* Ti3Pt2Au [P4/mmm]: r2SCAN sizes of spin moments (with spin-orbit coupling, Ti) 0.68 μB
* Ba5I4Zn [I4/m, #87]: r2SCAN+rVV10 sizes of spin moments (with spin-orbit coupling, Zn) 0.27 μB
* CrHfLi2S4 [P2/m, #10]: r2SCAN sizes of spin moments (with spin-orbit coupling, Cr) 3.32 μB
* Cl5FeKTl [C2/c, #15]: r2SCAN+U+rVV10 sizes of spin moments (with spin-orbit coupling, Fe) 3.88 μB
* NaAuNpTe3 [Cmcm]: r2SCAN+rVV10 sizes of spin moments (with spin-orbit coupling, Np) 3.21 μB
* CuOsF6 [P-1]: r2SCAN+U sizes of spin moments (with spin-orbit coupling, Cu) 0.66 μB, sizes of spin moments (with spin-orbit coupling, Os) 0.99 μB
* Br2Cl4PuRb2 [C2/m, #12]: r2SCAN+rVV10 sizes of spin moments (with spin-orbit coupling, Pu) 3.68 μB
* Cl8KNp2 [P-1, #2]: r2SCAN+U sizes of spin moments (with spin-orbit coupling, Np) 3.19 μB, net spin moment (with spin-orbit coupling) 6.74 μB per formula unit
* CeLi2NpSe4 [P2/m, #10]: r2SCAN sizes of spin moments (with spin-orbit coupling, Ce) 1.02 μB, sizes of spin moments (with spin-orbit coupling, Np) 3.59 μB, net spin moment (with spin-orbit coupling) 4.87 μB per formula unit
* CrF6MoTl [C2/c, #15]: r2SCAN+U sizes of spin moments (with spin-orbit coupling, Cr) 3.16 μB, sizes of spin moments (with spin-orbit coupling, Mo) 1.70 μB
* BaMg2MnTe4 [Cmcm, #63]: r2SCAN+rVV10 sizes of spin moments (with spin-orbit coupling, Mn) 4.19 μB
* CoHfO6Sr2 [Fm-3m, #225]: r2SCAN+U sizes of spin moments (with spin-orbit coupling, Co) 0.97 μB